Simulation summary

Mg3CdPd6Si2 (R3m); r2SCAN (remark: doubtful: the cell and its end members may not have kept one structure); E_mix (ref. Mg2Pd3Si and Cd2Pd3Si, both R-3m) -3.919 meV/atom